Relaxed structures from a DFT study of a neutral Te atom on Ge's site in clean Ge(001)-2×1

They can include metastable forms and reference structures, such as a clean host or a free molecule. Learned potentials proposed many of the starting structures, and made any amorphous part.

A slab (Ge111H16Te, net moment 1 μB), relaxed in r2SCAN+rVV10 with the first 32 atoms held:
128
Lattice="11.3144 0 0 0 11.3144 0 0 0 32.5" pbc="T T F"
H 3.415 0.586 6
H 9.072 0.586 6
H 5.071 2.242 6
H 10.728 2.242 6
H 0.586 3.415 6
H 6.244 3.415 6
H 2.242 5.071 6
H 7.899 5.071 6
H 3.415 6.244 6
H 9.072 6.244 6
H 5.071 7.899 6
H 10.728 7.899 6
H 0.586 9.072 6
H 6.244 9.072 6
H 2.242 10.728 6
H 7.899 10.728 6
Ge 4.243 1.414 7
Ge 9.9 1.414 7
Ge 1.414 4.243 7
Ge 7.072 4.243 7
Ge 4.243 7.072 7
Ge 9.9 7.072 7
Ge 1.414 9.9 7
Ge 7.072 9.9 7
Ge 0 0 8.414
Ge 5.657 0 8.414
Ge 2.829 2.829 8.414
Ge 8.486 2.829 8.414
Ge 0 5.657 8.414
Ge 5.657 5.657 8.414
Ge 2.829 8.486 8.414
Ge 8.486 8.486 8.414
Ge 1.414 1.414 9.817
Ge 7.072 1.414 9.825
Ge 4.243 4.243 9.825
Ge 9.901 4.242 9.817
Ge 1.414 7.071 9.825
Ge 7.071 7.073 9.817
Ge 4.243 9.9 9.818
Ge 9.9 9.9 9.825
Ge 2.828 0 11.224
Ge 8.486 -0.001 11.24
Ge 0 2.828 11.226
Ge 5.657 2.828 11.239
Ge 2.829 5.657 11.239
Ge 8.485 5.657 11.221
Ge 0 8.486 11.239
Ge 5.657 8.486 11.226
Ge 4.236 1.408 12.644
Ge 9.906 1.419 12.646
Ge 1.41 4.236 12.646
Ge 7.077 4.251 12.642
Ge 4.247 7.077 12.646
Ge 9.893 7.063 12.642
Ge 1.42 9.906 12.644
Ge 7.065 9.895 12.646
Ge 0.011 0.009 14.059
Ge 2.822 2.819 14.059
Ge 8.492 2.838 14.053
Ge 11.304 5.647 14.055
Ge 5.666 5.666 14.057
Ge 2.834 8.494 14.058
Ge 8.478 8.475 14.055
Ge 5.645 11.305 14.059
Ge 7.067 1.42 15.441
Ge 4.247 4.241 15.447
Ge 1.409 7.071 15.443
Ge 9.903 9.895 15.441
Ge 1.418 1.413 15.5
Ge 9.901 4.238 15.494
Ge 7.069 7.075 15.497
Ge 4.238 9.899 15.498
Ge 8.484 0 16.829
Ge 2.826 5.656 16.84
Ge 0 2.825 16.923
Ge 5.652 2.824 16.857
Ge 8.485 5.654 16.913
Ge 0.003 8.488 16.853
Ge 5.653 8.487 16.924
Ge 2.827 11.312 16.929
Ge 4.267 1.435 18.314
Ge 9.883 1.361 18.289
Ge 7.049 4.218 18.297
Ge 1.451 4.263 18.299
Ge 4.201 7.049 18.297
Ge 9.921 7.095 18.292
Ge 1.387 9.873 18.312
Ge 7.088 9.951 18.288
Ge 5.697 0.042 19.738
Ge 8.429 2.746 19.687
Ge 2.857 2.853 19.731
Ge 5.581 5.588 19.705
Ge 0.073 5.73 19.706
Ge 2.793 8.456 19.73
Ge 8.538 8.56 19.684
Ge 11.27 11.261 19.736
Ge 10.034 4.102 20.911
Ge 6.926 7.219 20.912
Ge 1.413 1.391 21.046
Ge 4.249 9.9 21.046
Ge 7.087 1.408 21.269
Ge 4.223 4.229 21.266
Ge 1.431 7.084 21.271
Ge 9.885 9.893 21.27
Te 8.466 5.641 22.394
Ge 2.829 11.306 22.433
Ge 0.03 2.788 22.482
Ge 5.633 8.527 22.49
Ge 5.649 2.812 22.713
Ge 2.837 5.662 22.722
Ge 11.313 8.487 22.725
Ge 8.471 11.295 22.738
Ge 4.273 1.237 24.037
Ge 10.033 1.391 24.048
Ge 1.285 4.259 24.047
Ge 1.404 10.051 24.041
Ge 4.406 7.036 24.06
Ge 6.947 9.864 24.065
Ge 6.947 4.317 24.245
Ge 9.936 7.026 24.234
Ge 2.144 2.115 24.786
Ge 9.2 3.525 24.842
Ge 3.547 9.19 24.794
Ge 7.863 7.9 25.224
Ge 0.457 0.455 25.628
Ge 5.231 10.853 25.629
Ge 10.89 5.183 25.665
Ge 6.061 6.13 25.737

A slab (Ge111H16Te), relaxed in r2SCAN+rVV10 with the first 32 atoms held:
128
Lattice="11.3144 0 0 0 11.3144 0 0 0 32.5" pbc="T T F"
H 3.415 0.586 6
H 9.072 0.586 6
H 5.071 2.242 6
H 10.728 2.242 6
H 0.586 3.415 6
H 6.244 3.415 6
H 2.242 5.071 6
H 7.899 5.071 6
H 3.415 6.244 6
H 9.072 6.244 6
H 5.071 7.899 6
H 10.728 7.899 6
H 0.586 9.072 6
H 6.244 9.072 6
H 2.242 10.728 6
H 7.899 10.728 6
Ge 4.243 1.414 7
Ge 9.9 1.414 7
Ge 1.414 4.243 7
Ge 7.072 4.243 7
Ge 4.243 7.072 7
Ge 9.9 7.072 7
Ge 1.414 9.9 7
Ge 7.072 9.9 7
Ge 0 0 8.414
Ge 5.657 0 8.414
Ge 2.829 2.829 8.414
Ge 8.486 2.829 8.414
Ge 0 5.657 8.414
Ge 5.657 5.657 8.414
Ge 2.829 8.486 8.414
Ge 8.486 8.486 8.414
Ge 1.414 1.415 9.817
Ge 7.071 1.414 9.825
Ge 4.243 4.243 9.826
Ge 9.901 4.242 9.817
Ge 1.414 7.071 9.825
Ge 7.071 7.072 9.817
Ge 4.243 9.9 9.817
Ge 9.9 9.9 9.825
Ge 2.828 0 11.224
Ge 8.485 0 11.239
Ge 0 2.828 11.225
Ge 5.657 2.829 11.241
Ge 2.828 5.657 11.24
Ge 8.487 5.657 11.222
Ge 0 8.486 11.24
Ge 5.657 8.486 11.225
Ge 4.235 1.408 12.645
Ge 9.907 1.419 12.644
Ge 1.408 4.236 12.646
Ge 7.08 4.25 12.642
Ge 4.249 7.078 12.644
Ge 9.893 7.063 12.643
Ge 1.42 9.907 12.644
Ge 7.064 9.895 12.645
Ge 0.007 0.006 14.058
Ge 2.816 2.816 14.06
Ge 8.498 2.84 14.054
Ge 5.666 5.664 14.055
Ge 11.307 5.651 14.058
Ge 2.841 8.499 14.055
Ge 8.473 8.472 14.055
Ge 5.647 11.307 14.059
Ge 7.072 1.422 15.439
Ge 4.245 4.239 15.439
Ge 1.418 7.077 15.44
Ge 9.897 9.892 15.439
Ge 1.411 1.408 15.501
Ge 9.904 4.241 15.497
Ge 7.064 7.072 15.499
Ge 4.242 9.903 15.501
Ge 5.652 2.824 16.85
Ge 2.835 5.66 16.835
Ge 0.005 8.49 16.846
Ge 8.479 11.311 16.832
Ge 0.001 2.827 16.927
Ge 8.483 5.654 16.916
Ge 5.652 8.486 16.929
Ge 2.827 11.313 16.931
Ge 4.27 1.438 18.31
Ge 9.87 1.368 18.289
Ge 7.037 4.22 18.296
Ge 1.468 4.262 18.288
Ge 4.2 7.05 18.305
Ge 9.929 7.094 18.284
Ge 1.387 9.87 18.312
Ge 7.086 9.946 18.298
Ge 5.669 0.027 19.741
Ge 8.387 2.728 19.694
Ge 2.9 2.889 19.729
Ge 5.595 5.605 19.715
Ge 0.077 5.713 19.684
Ge 2.769 8.434 19.741
Ge 8.569 8.57 19.684
Ge 11.283 11.286 19.722
Ge 10.003 4.108 20.867
Ge 6.958 7.238 20.911
Ge 1.436 1.433 21.005
Ge 4.223 9.875 21.053
Ge 7.034 1.392 21.287
Ge 4.249 4.257 21.298
Ge 1.411 7.041 21.282
Ge 9.91 9.922 21.261
Ge 2.806 0.006 22.417
Ge 0.016 2.8 22.437
Te 8.452 5.623 22.406
Ge 5.588 8.477 22.512
Ge 11.3 8.477 22.712
Ge 8.45 11.277 22.723
Ge 5.653 2.828 22.766
Ge 2.852 5.683 22.768
Ge 4.061 1.413 24.036
Ge 9.864 1.534 24.011
Ge 1.427 4.09 24.04
Ge 1.574 9.853 24.026
Ge 4.375 7.1 24.121
Ge 7.099 9.701 24.091
Ge 9.744 7.22 24.239
Ge 6.988 4.291 24.318
Ge 0.691 0.671 24.815
Ge 10.566 4.924 24.786
Ge 4.933 10.57 24.796
Ge 2.363 2.373 25.642
Ge 8.915 3.257 25.57
Ge 3.289 8.871 25.567
Ge 6.053 6.112 25.7
Ge 7.94 8.006 25.752

A slab (Ge111H16Te), relaxed in r2SCAN+rVV10 with the first 32 atoms held:
128
Lattice="11.3144 0 0 0 11.3144 0 0 0 32.5" pbc="T T F"
H 3.415 0.586 6
H 9.072 0.586 6
H 5.071 2.242 6
H 10.728 2.242 6
H 0.586 3.415 6
H 6.244 3.415 6
H 2.242 5.071 6
H 7.899 5.071 6
H 3.415 6.244 6
H 9.072 6.244 6
H 5.071 7.899 6
H 10.728 7.899 6
H 0.586 9.072 6
H 6.244 9.072 6
H 2.242 10.728 6
H 7.899 10.728 6
Ge 4.243 1.414 7
Ge 9.9 1.414 7
Ge 1.414 4.243 7
Ge 7.072 4.243 7
Ge 4.243 7.072 7
Ge 9.9 7.072 7
Ge 1.414 9.9 7
Ge 7.072 9.9 7
Ge 0 0 8.414
Ge 5.657 0 8.414
Ge 2.829 2.829 8.414
Ge 8.486 2.829 8.414
Ge 0 5.657 8.414
Ge 5.657 5.657 8.414
Ge 2.829 8.486 8.414
Ge 8.486 8.486 8.414
Ge 1.415 1.415 9.818
Ge 7.072 1.414 9.825
Ge 4.243 4.243 9.823
Ge 9.9 4.243 9.819
Ge 1.414 7.072 9.825
Ge 7.071 7.071 9.818
Ge 4.243 9.9 9.819
Ge 9.9 9.9 9.824
Ge 2.827 0 11.227
Ge 0 2.828 11.227
Ge 5.656 2.83 11.237
Ge 2.83 5.656 11.237
Ge 8.485 5.658 11.227
Ge 5.658 8.485 11.227
Ge 11.313 8.487 11.239
Ge 8.487 11.313 11.239
Ge 4.238 1.411 12.643
Ge 9.907 1.416 12.646
Ge 1.411 4.238 12.643
Ge 7.074 4.248 12.645
Ge 4.248 7.075 12.645
Ge 9.893 7.068 12.646
Ge 1.416 9.907 12.646
Ge 7.068 9.894 12.646
Ge 0.006 0.006 14.067
Ge 2.818 2.818 14.057
Ge 8.492 2.833 14.051
Ge 5.667 5.667 14.061
Ge 11.307 5.65 14.054
Ge 2.833 8.492 14.052
Ge 8.479 8.479 14.063
Ge 5.65 11.308 14.054
Ge 7.08 1.406 15.448
Ge 4.24 4.241 15.446
Ge 1.406 7.08 15.448
Ge 1.415 1.415 15.502
Ge 9.9 4.24 15.483
Ge 7.072 7.073 15.502
Ge 4.24 9.9 15.483
Ge 9.898 9.898 15.462
Ge 5.659 2.824 16.842
Ge 2.823 5.659 16.842
Ge 11.298 2.822 16.918
Ge 8.503 5.662 16.915
Ge 5.662 8.503 16.915
Ge 11.312 8.486 16.871
Ge 2.821 11.298 16.918
Ge 8.485 11.312 16.871
Ge 4.307 1.394 18.285
Ge 9.88 1.381 18.325
Ge 7.087 4.182 18.279
Ge 1.394 4.307 18.285
Ge 4.182 7.087 18.279
Ge 9.924 7.093 18.324
Ge 1.381 9.88 18.325
Ge 7.093 9.925 18.324
Ge 2.71 2.71 19.578
Ge 5.741 5.741 19.591
Ge 8.478 2.8 19.747
Ge 2.8 8.478 19.747
Ge 8.512 8.512 19.734
Ge 5.699 0.022 19.765
Ge 0.022 5.699 19.765
Ge 11.262 11.262 19.759
Ge 1.378 1.379 21.125
Ge 9.903 4.243 21.09
Ge 7.088 7.088 21.107
Ge 4.242 9.904 21.09
Ge 7.122 1.39 21.257
Te 4.221 4.221 21.276
Ge 1.39 7.121 21.257
Ge 9.878 9.879 21.278
Ge 11.298 2.833 22.493
Ge 8.484 5.642 22.476
Ge 5.642 8.485 22.475
Ge 2.832 11.299 22.493
Ge 11.294 8.494 22.753
Ge 8.493 11.294 22.754
Ge 5.814 2.672 22.905
Ge 2.672 5.814 22.905
Ge 4.232 1.22 24.124
Ge 10.05 1.388 24.083
Ge 1.221 4.231 24.124
Ge 7.085 4.415 24.113
Ge 9.904 6.913 24.07
Ge 4.415 7.084 24.113
Ge 6.913 9.903 24.07
Ge 1.389 10.049 24.083
Ge 2.135 2.135 24.934
Ge 9.191 3.504 24.92
Ge 7.785 7.785 24.878
Ge 3.505 9.19 24.919
Ge 0.436 0.436 25.687
Ge 10.85 5.234 25.702
Ge 6.1 6.099 25.714
Ge 5.234 10.849 25.702

A slab (Ge111H16Te), relaxed in r2SCAN+rVV10 with the first 32 atoms held:
128
Lattice="11.3144 0 0 0 11.3144 0 0 0 32.5" pbc="T T F"
H 3.415 0.586 6
H 9.072 0.586 6
H 5.071 2.242 6
H 10.728 2.242 6
H 0.586 3.415 6
H 6.244 3.415 6
H 2.242 5.071 6
H 7.899 5.071 6
H 3.415 6.244 6
H 9.072 6.244 6
H 5.071 7.899 6
H 10.728 7.899 6
H 0.586 9.072 6
H 6.244 9.072 6
H 2.242 10.728 6
H 7.899 10.728 6
Ge 4.243 1.414 7
Ge 9.9 1.414 7
Ge 1.414 4.243 7
Ge 7.072 4.243 7
Ge 4.243 7.072 7
Ge 9.9 7.072 7
Ge 1.414 9.9 7
Ge 7.072 9.9 7
Ge 0 0 8.414
Ge 5.657 0 8.414
Ge 2.829 2.829 8.414
Ge 8.486 2.829 8.414
Ge 0 5.657 8.414
Ge 5.657 5.657 8.414
Ge 2.829 8.486 8.414
Ge 8.486 8.486 8.414
Ge 1.414 1.414 9.818
Ge 7.072 1.414 9.825
Ge 4.243 4.243 9.823
Ge 9.9 4.243 9.819
Ge 1.414 7.072 9.825
Ge 7.071 7.071 9.818
Ge 4.243 9.9 9.819
Ge 9.9 9.9 9.824
Ge 2.828 0.001 11.227
Ge 8.487 -0.001 11.239
Ge 0 2.828 11.227
Ge 5.656 2.83 11.237
Ge 2.83 5.656 11.237
Ge 8.486 5.658 11.227
Ge -0.001 8.487 11.239
Ge 5.658 8.486 11.227
Ge 4.238 1.411 12.645
Ge 9.906 1.418 12.646
Ge 1.411 4.238 12.645
Ge 7.075 4.248 12.643
Ge 4.248 7.075 12.643
Ge 9.893 7.07 12.646
Ge 1.418 9.907 12.646
Ge 7.07 9.893 12.646
Ge 0.006 0.007 14.062
Ge 2.819 2.818 14.061
Ge 8.492 2.835 14.054
Ge 5.668 5.668 14.057
Ge 11.308 5.652 14.051
Ge 2.836 8.493 14.054
Ge 8.48 8.48 14.066
Ge 5.653 11.309 14.052
Ge 7.08 1.406 15.449
Ge 4.245 4.244 15.446
Ge 1.406 7.08 15.448
Ge 1.413 1.413 15.502
Ge 9.899 4.245 15.484
Ge 7.071 7.071 15.502
Ge 4.246 9.901 15.484
Ge 9.902 9.902 15.462
Ge 5.662 2.827 16.843
Ge 2.827 5.661 16.842
Ge 8.488 0 16.871
Ge 11.296 2.824 16.915
Ge 8.501 5.664 16.919
Ge 0 8.488 16.87
Ge 5.664 8.503 16.918
Ge 2.824 11.298 16.915
Ge 4.304 1.399 18.281
Ge 9.875 1.391 18.324
Ge 7.092 4.178 18.288
Ge 1.399 4.302 18.279
Ge 4.179 7.091 18.284
Ge 9.92 7.104 18.325
Ge 1.392 9.875 18.323
Ge 7.105 9.919 18.326
Ge 2.745 2.746 19.592
Ge 5.775 5.777 19.578
Ge 5.689 0.009 19.749
Ge 0.008 5.685 19.746
Ge 11.288 11.287 19.734
Ge 8.465 2.786 19.767
Ge 2.788 8.464 19.763
Ge 8.54 8.538 19.761
Ge 1.399 1.396 21.107
Ge 9.899 4.241 21.091
Ge 7.11 7.104 21.126
Ge 4.246 9.895 21.089
Ge 7.102 1.36 21.261
Te 4.271 4.259 21.276
Ge 1.366 7.095 21.254
Ge 9.923 9.92 21.28
Ge 0.003 2.84 22.476
Ge 8.504 5.648 22.495
Ge 5.656 8.499 22.491
Ge 2.844 11.311 22.474
Ge 11.308 8.502 22.754
Ge 8.51 11.304 22.761
Ge 5.819 2.667 22.91
Ge 2.675 5.809 22.899
Ge 4.074 1.393 24.111
Ge 9.905 1.569 24.075
Ge 1.407 4.066 24.109
Ge 7.274 4.246 24.13
Ge 9.754 7.092 24.084
Ge 4.26 7.257 24.12
Ge 7.1 9.744 24.085
Ge 1.574 9.894 24.069
Ge 0.71 0.699 24.884
Ge 10.622 4.982 24.927
Ge 6.355 6.342 24.936
Ge 4.979 10.597 24.915
Ge 2.398 2.387 25.713
Ge 8.966 3.252 25.707
Ge 8.052 8.042 25.689
Ge 3.25 8.938 25.698

A slab (Ge111H16Te), relaxed in r2SCAN+rVV10 with the first 32 atoms held:
128
Lattice="11.3144 0 0 0 11.3144 0 0 0 32.5" pbc="T T F"
H 3.415 0.586 6
H 9.072 0.586 6
H 5.071 2.242 6
H 10.728 2.242 6
H 0.586 3.415 6
H 6.244 3.415 6
H 2.242 5.071 6
H 7.899 5.071 6
H 3.415 6.244 6
H 9.072 6.244 6
H 5.071 7.899 6
H 10.728 7.899 6
H 0.586 9.072 6
H 6.244 9.072 6
H 2.242 10.728 6
H 7.899 10.728 6
Ge 4.243 1.414 7
Ge 9.9 1.414 7
Ge 1.414 4.243 7
Ge 7.072 4.243 7
Ge 4.243 7.072 7
Ge 9.9 7.072 7
Ge 1.414 9.9 7
Ge 7.072 9.9 7
Ge 0 0 8.414
Ge 5.657 0 8.414
Ge 2.829 2.829 8.414
Ge 8.486 2.829 8.414
Ge 0 5.657 8.414
Ge 5.657 5.657 8.414
Ge 2.829 8.486 8.414
Ge 8.486 8.486 8.414
Ge 1.413 1.415 9.817
Ge 7.072 1.414 9.825
Ge 4.243 4.243 9.824
Ge 9.9 4.243 9.818
Ge 1.415 7.071 9.825
Ge 7.071 7.071 9.817
Ge 4.243 9.9 9.82
Ge 9.9 9.9 9.824
Ge 2.826 0.003 11.225
Ge 8.487 -0.001 11.238
Ge 0 2.828 11.227
Ge 5.656 2.829 11.238
Ge 2.829 5.656 11.238
Ge 8.486 5.657 11.224
Ge 0 8.486 11.238
Ge 5.659 8.484 11.227
Ge 4.234 1.412 12.644
Ge 9.906 1.417 12.645
Ge 1.411 4.236 12.645
Ge 7.076 4.249 12.642
Ge 4.248 7.074 12.645
Ge 9.895 7.066 12.643
Ge 1.417 9.908 12.644
Ge 7.07 9.893 12.645
Ge 5.643 11.303 14.049
Ge 0.009 0.01 14.063
Ge 2.823 2.824 14.064
Ge 8.489 2.833 14.052
Ge 11.307 5.648 14.054
Ge 5.666 5.662 14.06
Ge 2.835 8.495 14.051
Ge 8.485 8.479 14.06
Ge 7.059 1.414 15.436
Ge 1.412 7.077 15.44
Ge 1.419 1.414 15.5
Ge 4.243 4.248 15.459
Ge 9.901 4.236 15.485
Ge 7.072 7.074 15.492
Ge 4.238 9.9 15.489
Ge 9.903 9.901 15.457
Ge 8.468 0.001 16.84
Ge 5.646 2.812 16.858
Ge 11.313 2.828 16.915
Ge 2.827 5.676 16.852
Ge 8.488 5.652 16.903
Ge 0.017 8.494 16.86
Ge 5.653 8.486 16.913
Ge 2.832 11.308 16.923
Ge 4.271 1.414 18.321
Ge 9.868 1.376 18.278
Ge 7.073 4.191 18.281
Ge 1.443 4.275 18.284
Ge 4.21 7.074 18.313
Ge 9.952 7.065 18.28
Ge 1.418 9.866 18.324
Ge 7.069 9.936 18.299
Ge 8.588 8.564 19.643
Ge 8.46 2.774 19.71
Ge 2.846 2.859 19.692
Ge 5.558 5.53 19.658
Ge 0.071 5.706 19.723
Ge 11.256 11.261 19.691
Ge 5.703 0.034 19.776
Ge 2.822 8.468 19.787
Ge 1.309 1.483 20.976
Ge 9.905 4.25 20.979
Ge 4.154 10.032 21.122
Te 6.907 7.216 21.199
Ge 9.899 9.896 21.249
Ge 7.081 1.437 21.258
Ge 4.197 4.215 21.255
Ge 1.419 7.093 21.266
Ge 2.653 0.12 22.398
Ge 11.265 2.868 22.409
Ge 8.587 5.565 22.507
Ge 8.501 0.016 22.69
Ge 5.643 2.836 22.698
Ge 2.81 5.652 22.711
Ge 0.003 8.507 22.71
Ge 5.041 9.081 23.174
Ge 4.209 1.274 23.976
Ge 10.08 1.379 24.007
Ge 1.25 4.235 24.009
Ge 9.949 6.937 24.042
Ge 1.423 10.053 23.988
Ge 7.037 4.374 24.053
Ge 4.371 6.938 24.104
Ge 7.135 9.919 24.19
Ge 2.092 2.092 24.778
Ge 9.18 3.495 24.8
Ge 7.799 7.74 24.79
Ge 3.279 8.933 25.17
Ge 5.068 10.738 25.463
Ge 0.43 0.395 25.622
Ge 10.857 5.179 25.59
Ge 6.131 6.082 25.666

A slab (Ge111H16Te), relaxed in r2SCAN+rVV10 with the first 32 atoms held:
128
Lattice="11.3144 0 0 0 11.3144 0 0 0 32.5" pbc="T T F"
H 3.415 0.586 6
H 9.072 0.586 6
H 5.071 2.242 6
H 10.728 2.242 6
H 0.586 3.415 6
H 6.244 3.415 6
H 2.242 5.071 6
H 7.899 5.071 6
H 3.415 6.244 6
H 9.072 6.244 6
H 5.071 7.899 6
H 10.728 7.899 6
H 0.586 9.072 6
H 6.244 9.072 6
H 2.242 10.728 6
H 7.899 10.728 6
Ge 4.243 1.414 7
Ge 9.9 1.414 7
Ge 1.414 4.243 7
Ge 7.072 4.243 7
Ge 4.243 7.072 7
Ge 9.9 7.072 7
Ge 1.414 9.9 7
Ge 7.072 9.9 7
Ge 0 0 8.414
Ge 5.657 0 8.414
Ge 2.829 2.829 8.414
Ge 8.486 2.829 8.414
Ge 0 5.657 8.414
Ge 5.657 5.657 8.414
Ge 2.829 8.486 8.414
Ge 8.486 8.486 8.414
Ge 1.413 1.415 9.817
Ge 7.072 1.414 9.825
Ge 4.243 4.243 9.824
Ge 9.9 4.242 9.818
Ge 1.415 7.071 9.825
Ge 7.072 7.072 9.817
Ge 4.243 9.9 9.82
Ge 9.9 9.9 9.824
Ge 2.826 0.003 11.225
Ge 8.487 0 11.238
Ge 0.001 2.829 11.227
Ge 5.657 2.829 11.238
Ge 2.83 5.656 11.238
Ge 8.486 5.658 11.224
Ge 0 8.487 11.238
Ge 5.659 8.484 11.227
Ge 4.235 1.411 12.644
Ge 9.907 1.418 12.645
Ge 1.412 4.237 12.645
Ge 7.078 4.248 12.643
Ge 4.25 7.073 12.645
Ge 9.895 7.067 12.642
Ge 1.417 9.909 12.644
Ge 7.069 9.894 12.645
Ge 2.84 8.5 14.049
Ge 0.005 0.006 14.064
Ge 2.82 2.82 14.063
Ge 8.496 2.837 14.054
Ge 5.665 5.658 14.06
Ge 11.31 5.654 14.052
Ge 8.482 8.477 14.061
Ge 5.649 11.309 14.051
Ge 7.067 1.417 15.44
Ge 1.416 7.085 15.436
Ge 1.416 1.41 15.5
Ge 4.242 4.24 15.457
Ge 9.908 4.242 15.485
Ge 7.069 7.071 15.493
Ge 4.244 9.905 15.49
Ge 9.896 9.9 15.46
Ge 2.828 5.676 16.84
Ge 8.468 0.002 16.852
Ge 0.001 2.831 16.915
Ge 5.649 2.812 16.86
Ge 8.492 5.655 16.904
Ge 0.017 8.497 16.858
Ge 5.658 8.491 16.913
Ge 2.836 11.311 16.923
Ge 4.277 1.411 18.324
Ge 9.869 1.386 18.284
Ge 7.079 4.191 18.28
Ge 1.453 4.276 18.278
Ge 4.208 7.074 18.299
Ge 9.953 7.07 18.282
Ge 1.416 9.872 18.321
Ge 7.07 9.933 18.313
Ge 5.58 5.556 19.643
Ge 8.438 2.758 19.723
Ge 2.883 2.887 19.691
Ge 0.056 5.684 19.71
Ge 8.614 8.586 19.659
Ge 11.286 11.298 19.692
Ge 5.676 0.007 19.787
Ge 2.797 8.441 19.776
Ge 1.347 1.52 20.976
Ge 9.895 4.237 20.979
Ge 4.113 9.989 21.123
Ge 4.248 4.245 21.248
Te 6.929 7.236 21.199
Ge 7.051 1.41 21.266
Ge 1.393 7.063 21.259
Ge 9.93 9.947 21.254
Ge 2.711 0.176 22.397
Ge 11.278 2.878 22.409
Ge 8.582 5.556 22.508
Ge 8.493 0.02 22.711
Ge 5.637 2.827 22.709
Ge 2.814 5.643 22.689
Ge 11.309 8.502 22.698
Ge 5.063 9.102 23.176
Ge 4.092 1.406 23.987
Ge 9.909 1.58 24.009
Ge 1.45 4.064 24.006
Ge 7.208 4.195 24.042
Ge 1.555 9.936 23.976
Ge 9.771 7.108 24.053
Ge 7.206 9.774 24.104
Ge 4.223 7.008 24.193
Ge 0.738 0.739 24.778
Ge 10.65 4.965 24.8
Ge 6.405 6.346 24.786
Ge 5.213 10.867 25.172
Ge 3.407 9.078 25.462
Ge 2.436 2.401 25.621
Ge 8.965 3.287 25.591
Ge 8.062 8.014 25.663

A slab (Ge111H16Te), relaxed in r2SCAN+rVV10 with the first 32 atoms held:
128
Lattice="11.3144 0 0 0 11.3144 0 0 0 32.5" pbc="T T F"
H 3.415 0.586 6
H 9.072 0.586 6
H 5.071 2.242 6
H 10.728 2.242 6
H 0.586 3.415 6
H 6.244 3.415 6
H 2.242 5.071 6
H 7.899 5.071 6
H 3.415 6.244 6
H 9.072 6.244 6
H 5.071 7.899 6
H 10.728 7.899 6
H 0.586 9.072 6
H 6.244 9.072 6
H 2.242 10.728 6
H 7.899 10.728 6
Ge 4.243 1.414 7
Ge 9.9 1.414 7
Ge 1.414 4.243 7
Ge 7.072 4.243 7
Ge 4.243 7.072 7
Ge 9.9 7.072 7
Ge 1.414 9.9 7
Ge 7.072 9.9 7
Ge 0 0 8.414
Ge 5.657 0 8.414
Ge 2.829 2.829 8.414
Ge 8.486 2.829 8.414
Ge 0 5.657 8.414
Ge 5.657 5.657 8.414
Ge 2.829 8.486 8.414
Ge 8.486 8.486 8.414
Ge 1.416 1.413 9.82
Ge 7.072 1.415 9.824
Ge 4.244 4.243 9.824
Ge 9.899 4.242 9.818
Ge 1.414 7.072 9.826
Ge 7.071 7.072 9.818
Ge 4.241 9.901 9.82
Ge 9.901 9.899 9.826
Ge 8.486 0.001 11.237
Ge 5.654 2.825 11.239
Ge 11.311 2.826 11.224
Ge 2.831 5.657 11.236
Ge 8.487 5.659 11.226
Ge 0.001 8.486 11.243
Ge 5.655 8.485 11.225
Ge 2.827 11.312 11.232
Ge 9.911 1.412 12.649
Ge 1.409 4.237 12.636
Ge 7.076 4.247 12.641
Ge 4.242 7.082 12.649
Ge 7.064 9.897 12.64
Ge 4.238 1.408 12.652
Ge 9.895 7.066 12.65
Ge 1.418 9.904 12.656
Ge 8.493 2.835 14.049
Ge 0.008 0.006 14.075
Ge 2.806 2.814 14.054
Ge 0.007 5.655 14.055
Ge 5.666 5.665 14.052
Ge 2.833 8.492 14.073
Ge 8.485 8.494 14.053
Ge 5.641 11.293 14.063
Ge 7.103 1.381 15.44
Ge 4.203 4.277 15.434
Ge 1.417 1.41 15.516
Ge 9.94 4.206 15.478
Ge 1.412 7.073 15.472
Ge 7.042 7.11 15.48
Ge 4.236 9.897 15.518
Ge 9.901 9.899 15.471
Ge 5.511 2.692 16.744
Ge 8.623 5.788 16.804
Ge 2.806 5.653 16.893
Ge 0.002 8.49 16.879
Ge 2.815 11.3 16.949
Ge 8.482 11.294 16.893
Ge 0.013 2.82 16.957
Ge 5.652 8.497 16.957
Ge 9.914 1.341 18.326
Ge 4.178 7.078 18.325
Ge 1.382 9.872 18.35
Ge 4.235 1.401 18.381
Te 7.039 4.217 18.352
Ge 1.431 4.261 18.352
Ge 9.956 7.12 18.384
Ge 7.088 9.92 18.35
Ge 5.706 0.029 19.784
Ge 2.828 2.844 19.773
Ge 0.061 5.695 19.788
Ge 2.791 8.475 19.778
Ge 8.498 8.514 19.769
Ge 11.272 11.244 19.79
Ge 8.63 2.653 19.93
Ge 5.44 5.759 19.94
Ge 1.398 1.389 21.106
Ge 7.085 7.084 21.144
Ge 4.246 9.906 21.104
Ge 9.952 4.274 21.161
Ge 1.43 7.088 21.309
Ge 9.876 9.871 21.307
Ge 7.065 1.383 21.35
Ge 4.167 4.186 21.358
Ge 0.017 2.8 22.526
Ge 8.471 5.637 22.521
Ge 5.642 8.491 22.507
Ge 2.822 11.303 22.489
Ge 5.653 2.819 22.791
Ge 2.796 5.657 22.793
Ge 11.304 8.474 22.766
Ge 8.488 11.282 22.791
Ge 4.235 1.25 24.087
Ge 10.044 1.383 24.104
Ge 1.25 4.255 24.132
Ge 7.046 4.378 24.113
Ge 9.906 6.914 24.098
Ge 4.386 7.047 24.094
Ge 6.912 9.903 24.114
Ge 1.384 10.047 24.082
Ge 2.124 2.13 24.905
Ge 9.173 3.506 24.894
Ge 7.779 7.777 24.891
Ge 3.514 9.179 24.857
Ge 0.441 0.428 25.697
Ge 10.842 5.205 25.705
Ge 6.09 6.096 25.695
Ge 5.189 10.862 25.689
